Simulation summary

The (001) face of tetragonal Al3Ru8Ge4Si3 (space group P4mm) (slab: large) was studied in RPBE, where its CO adsorption energy (RPBE) equals -0.20 eV. Within RPBE, the (001) face of orthorhombic Ir3Pd2Te9 (space group Cmcm) is found to have a CO adsorption energy (RPBE) of -0.53 eV, a COOH adsorption energy (RPBE) of 0.03 eV and a DFT-RPBE adsorption energy of CO relative to that of COOH of -0.56 eV. The (001) face of tetragonal Ti2CsAs2O (space group P4/mmm) (slab: large) was studied in RPBE, where its CO adsorption energy (RPBE) equals -0.12 eV. Within RPBE, the (001) face of tetragonal Pt5TiSi (space group P4/mmm) is found to have a CO adsorption energy (RPBE) of -0.86 eV. Within RPBE, the (0001) face of rhombohedral TiRbO2 (space group R-3m) (remark: relaxed again to a volume 13% larger than its try's) is found to have a CO adsorption energy (RPBE) of -0.33 eV. orthorhombic AlGaMo (space group Cmcm) was studied in RPBE, where its CO adsorption energy (RPBE) equals -1.74 eV. The (100) surface of Bi4Sb3Te (space group Pm) was studied in RPBE (remark: relaxed again to a volume 9% larger than its try's), where its CO adsorption energy (RPBE) equals -0.01 eV. Within RPBE, the (0001) face of rhombohedral Cu11IrNi14Co18 (space group R-3m) is found to have a CO adsorption energy (RPBE) of -2.09 eV. The (010) face of orthorhombic NiKO (space group Fmmm) was studied in RPBE (remark: relaxed again into space group I4/mmm, with a volume 12% larger than its try's), where its CO adsorption energy (RPBE) equals -0.87 eV. tetragonal AgRhMg2Sb2 (space group I-42d) was studied in RPBE, where its CO adsorption energy (RPBE) equals -1.31 eV. Within RPBE, the (001) face of monoclinic Ir3YLa5 (space group Cm) is found to have a CO adsorption energy (RPBE) of -1.13 eV. Within RPBE, the (010) surface of NaNi17CuIn36Sn5 (space group P1) is found to have a CO adsorption energy (RPBE) of -1.32 eV and an O adsorption energy minus CO adsorption energy (RPBE) of 1.66 eV. Within RPBE, the (110) surface of TiRh2Zn (space group Fm-3m) is found to have a CO adsorption energy (RPBE) of -1.61 eV. The (0001) face of ikunolite (Bi4S3) was studied in RPBE, where its CO adsorption energy (RPBE) equals -0.01 eV, its COOH adsorption energy (RPBE) equals 0.83 eV and its DFT-RPBE adsorption energy of CO relative to that of COOH equals -0.84 eV. Within RPBE, the (100) surface of ZrPtSn (space group F-43m) (slab: large) is found to have a CO adsorption energy (RPBE) of -1.19 eV. Within RPBE, the (110) face of tetragonal Ni2Ta (space group I4/mmm) is found to have a CO adsorption energy (RPBE) of -1.38 eV. Within RPBE, the (0001) face of hexagonal Cu3Mg2Li (space group P63/mmc) is found to have a CO adsorption energy (RPBE) of -0.27 eV. Within RPBE, the (11-20) face of Chevrel-phase lanthanum molybdenum sulfide is found to have a CO adsorption energy (RPBE) of -1.00 eV. The (0001) face of hexagonal In3Ta6C4 (space group P-6m2) (slab: large) was studied in RPBE, where its CO adsorption energy (RPBE) equals -0.01 eV. Within RPBE, Hf4ZrN5 (space group I4/m) is found to have a CO adsorption energy (RPBE) of -0.88 eV. Within RPBE, the (111) surface of Ba2PtGe2Si (space group Pmm2) is found to have a CO adsorption energy (RPBE) of -1.09 eV. The (130) face of orthorhombic Hf4YN6 (space group Cmcm) was studied in RPBE, where its CO adsorption energy (RPBE) equals -1.19 eV. Within RPBE, the (110) face of tetragonal Zr3Se (space group P42/n) is found to have a CO adsorption energy (RPBE) of -1.96 eV. The (11-20) face of trigonal Ga2Ni2Ge (space group P-3m1) was studied in RPBE, where its CO adsorption energy (RPBE) equals -0.88 eV. The (010) surface of ReIrAl3 (space group Cmcm) was studied in RPBE, where its CO adsorption energy (RPBE) equals -0.67 eV. The (0001) face of trigonal Al2Pd2Ge (space group P-3m1) (slab: large) was studied in RPBE, where its CO adsorption energy (RPBE) equals -0.18 eV. Within RPBE, the (001) face of orthorhombic Zr4Hf6Cs3C5O10 (space group Cmcm) (slab: large) is found to have a CO adsorption energy (RPBE) of -0.21 eV. Within RPBE, the (001) face of orthorhombic Pd2LaBaAs2O2 (space group Pmma) (slab: large) is found to have a CO adsorption energy (RPBE) of -0.39 eV. Within RPBE, the (001) face of triclinic Ti6TlO4N4 (space group P-1) (slab: large) is found to have a CO adsorption energy (RPBE) of -0.03 eV. Within RPBE, the (100) surface of Ti3ON3 (space group I-43m) is found to have a CO adsorption energy (RPBE) of -0.27 eV. Within RPBE, the (10-11) face of hexagonal Ag5La (space group P6/mmm) (remark: relaxed again to a volume 15% larger than its try's) is found to have a CO adsorption energy (RPBE) of -0.59 eV. The (0001) face of trigonal copper monotelluride (space group P-3m1) was studied in RPBE, where its CO adsorption energy (RPBE) equals -0.01 eV, its COOH adsorption energy (RPBE) equals 0.91 eV and its DFT-RPBE adsorption energy of CO relative to that of COOH equals -0.92 eV.